compound	space group	theory	result
Hf2PdZnGe2	Pmc21	DFT (r2SCAN)	ε′(633 nm) 5.5; imaginary part of the dielectric constant at a wavelength of 633 nm 23
In2AgTe3At	Cm, no. 8	r2SCAN+rVV10	effective mass of electrons 0.18 m₀
CuRh2Si	Fm-3m, no. 225	DFT (r2SCAN)	bare Drude plasma energy 5.49 eV; energy of the lowest plasmon mode 20.06 eV; plasmonic figure of merit −ε′/ε″ at 633 nm 0.01; percentage of solar radiation absorbed by an opaque slab 42 %; luminous transmittance of a 10 nm thick film 24 %; absorptive part ε2 of the interband dielectric function averaged from 800 to 2500 nm 22
CaBiInBr6	P-31c	r2SCAN shifted to the HSE06 gap + spin-orbit coupling	refractive index in the long-wavelength limit 2.17; high-frequency dielectric constant 4.70; 589 nm refractive index 2.54; long-wavelength Δn 0.000; birefringence at 589 nm 0.004; direct absorption edge (α = 1 μm⁻¹) 2.04 eV
InYSe3	R3m, no. 160	r2SCAN+rVV10 shifted to the HSE06 gap	no(589 nm) 2.78; index of refraction along c at a wavelength of 589 nm 2.98
RhNi3Cs2F12	R-3m, no. 166	r2SCAN+U	magnetic moment per atom 0.28 μB/atom
AcBa2RbF8	I-4m2, no. 119	DFT (r2SCAN)	energy above hull (E_hull) 11 meV atom⁻¹; cohesive energy (E_coh) 5.38 eV/atom; D_calc 5.21 g cm⁻³; formation enthalpy with spin-orbit coupling -4.096 eV/atom
GeIrTe4	C2/m, no. 12	r2SCAN+rVV10	absorptive part of the interband relative permittivity at 3 eV 16; absorptive part of the interband relative permittivity at 5 eV 8.1
Ag4CuLa5	P4/mmm, no. 123	DFT (r2SCAN)	average La Bader charge 1.29 e; average Cu Bader charge -1.28 e; average Ag Bader charge -1.30 e
TaPaIn2O8	Cmmm, no. 65	DFT (r2SCAN)	shortest Ta–O distance 1.98 Å; shortest Pa–O distance 2.10 Å; shortest In–O distance 2.15 Å
Al4Zn2Zr3	C2/m, no. 12	DFT (r2SCAN)	absorptive part of the interband relative permittivity at 0.5 eV 27; absorptive part of the interband relative permittivity at 0.75 eV 22; absorptive part of the interband relative permittivity at 1 eV 20; absorptive part of the interband relative permittivity at 1.25 eV 21; absorptive part of the interband relative permittivity at 1.5 eV 20; absorptive part of the interband relative permittivity at 2 eV 18
RbYS2O8	P2/c, no. 13	DFT (r2SCAN)	shortest S–O distance 1.45 Å; shortest Y–O distance 2.27 Å; shortest Rb–O distance 2.98 Å
CrGaF6	R-3, no. 148	r2SCAN+U	effective mass of electrons 2.30 m₀
Y3PtAl3Ge2	P-62m	DFT (r2SCAN)	stiffness coefficient c11 141 GPa; stiffness coefficient c12 72.2 GPa; stiffness coefficient c13 64.9 GPa; stiffness coefficient c33 202 GPa; stiffness coefficient c44 93.4 GPa
Ni9VSi2	P4/mmm, no. 123	DFT (r2SCAN)	absorptive part of the interband relative permittivity at 0.5 eV 44; absorptive part of the interband relative permittivity at 0.75 eV 64; absorptive part of the interband relative permittivity at 1 eV 59; absorptive part of the interband relative permittivity at 1.25 eV 62; absorptive part of the interband relative permittivity at 1.5 eV 54; absorptive part of the interband relative permittivity at 2 eV 34
Rh4CoCa2B4	Fmmm, no. 69	DFT (r2SCAN)	absorptive part ε2 of the interband dielectric function averaged from 800 to 2500 nm 21
TiMgAc2S6	C2/m, no. 12	DFT (r2SCAN)	main component Vzz of the EFG tensor at Mg 0.191 ×10²¹ V/m²; asymmetry parameter of the electric field gradient at Mg 0.62; magnitude of the Mg quadrupole coupling constant 0.917 MHz; highest nuclear quadrupole resonance frequency of magnesium 0.258 MHz; main component Vzz of the EFG tensor at Ac -17.1 ×10²¹ V/m²; asymmetry parameter of the electric field gradient at Ac 0.92
Ir2RhMo	Ama2, no. 40	DFT (r2SCAN)	density of states at the Fermi energy including spin-orbit interaction 0.63 per eV per atom
Ag3TeSe	R32, no. 155	DFT (r2SCAN)	bulk modulus 52 GPa
C11H15BO3	P-1, no. 2	r2SCAN+rVV10	main component Vzz of the EFG tensor at B 3.08 ×10²¹ V/m²; asymmetry parameter of the electric field gradient at B 0.41; magnitude of the B quadrupole coupling constant 3.02 MHz; highest nuclear quadrupole resonance frequency of boron 1.55 MHz
SnNp3Cs3Se8	R-3m, no. 166	r2SCAN+rVV10	magnetic moment per atom 0.72 μB/atom
K4Al3Si3O12	P-43n	DFT (r2SCAN)	V/N 18.1 A^3/atom
Na3InCr2S6	C2/m	DFT (r2SCAN)	valence band effective density of states Nv at 300 K 4.5e+19 cm⁻³; E(VB) − E(VB−1) in the spin channel of the valence-band maximum 0.00 eV; energy separation between the spin-up and spin-down valence-band maxima 0.20 eV
CeNa2K2O4	C2/m, no. 12	r2SCAN shifted to the HSE06 gap	refractive index in the long-wavelength limit 1.77; high-frequency dielectric constant 3.14; 589 nm refractive index 1.83; long-wavelength Δn 0.131; birefringence at 589 nm 0.153; Abbe number 18
Zr4MgSe8	C2/m, no. 12	DFT (r2SCAN)	bare Drude plasma energy 2.94 eV; unscreened plasma energy (minimum over polarisation directions) 0.83 eV; energy of the lowest plasmon mode 1.19 eV; extent of the optically clear region above the plasmon energy 0.48 eV; percentage of solar radiation absorbed by an opaque slab 66 %; luminous transmittance of a 10 nm thick film 41 %
Ru2WV3	P4/mmm, no. 123	DFT (r2SCAN)	DOS at the Fermi level 0.73 per eV per atom
YSb3S6	P21/m, no. 11	r2SCAN+rVV10	main component Vzz of the EFG tensor at Y 1.62 ×10²¹ V/m²; asymmetry parameter of the electric field gradient at Y 0.22
Ti4AlSb	C2/m	DFT (r2SCAN)	bulk modulus 123 GPa
GaZr4Sb	P4/mcc, no. 124	DFT (r2SCAN)	bare Drude plasma energy 3.01 eV; unscreened plasma energy (minimum over polarisation directions) 2.43 eV; energy of the lowest plasmon mode 16.56 eV; percentage of solar radiation absorbed by an opaque slab 45 %; luminous transmittance of a 10 nm thick film 24 %; width of the hyperbolic frequency range 0.00 eV
C10H8BrNO2	P-1, no. 2	r2SCAN+rVV10	conduction-band effective mass at 28° from [111] 3.6 m₀; conduction-band effective mass at 4° from [10−1] 4.3 m₀; conduction-band effective mass at 15° from [1−10] 9.1 m₀
CoCaAs2O7	P21/c, no. 14	r2SCAN+U	V/N 13.1 A^3/atom
Rh6VNb	P4/mmm, no. 123	DFT (r2SCAN)	main component Vzz of the EFG tensor at Nb -0.11 ×10²¹ V/m²; asymmetry parameter of the electric field gradient at Nb 0.00; magnitude of the Nb quadrupole coupling constant 0.844 MHz; highest nuclear quadrupole resonance frequency of niobium 0.141 MHz; main component Vzz of the EFG tensor at V -0.16 ×10²¹ V/m²; asymmetry parameter of the electric field gradient at V 0.00